Computed values

Formula & Symmetry & Theory & Remark & Log moment slope with log volume & Hydrostatic bulk modulus [GPa] \\
\hline
Rh3Mn2Si & Cmmm & r2SCAN & - & 0.32 & 197 \\
InCu6O8 & Fm-3m & r2SCAN & - & 0.51 & 151 \\
RuFeV6 & Cmmm & r2SCAN & - & 15.2 & 171 \\
Ni9CuGa2 & P4/mmm & r2SCAN & - & 1.05 & 203 \\
Cr6RuSi & Pm-3 & r2SCAN & - & 3.54 & 120 \\
In3Ti2Zr2 & Cmmm & r2SCAN & - & 0.89 & 96.8 \\
BiInHf6 & Pm-3 & r2SCAN & - & 1.68 & 111 \\
Rh5CoW2 & Amm2 & r2SCAN & - & 1.65 & 293 \\
Co3Mn2Si & Cmmm & r2SCAN & - & 0.41 & 210 \\
Ba3Sr3Ca & P63/m & r2SCAN & - & -0.18 & 10.9 \\
PtNi2Sc & P4/mmm & r2SCAN & - & 1.28 & 179 \\
Ag4Mg5Sc & P4/mmm & r2SCAN & - & 1.95 & 63.8 \\
Eu2Pb & Pnma & r2SCAN & - & -0.03 & 19.5 \\
Pt3FeY2Si4 & P-4m2 & r2SCAN & - & 3.30 & 141 \\
TiErSi & P4/nmm & r2SCAN & 4f moments left out & 0.59 & 98.4 \\
NiCrAs2 & Pnnm & r2SCAN & - & 1.25 & 105 \\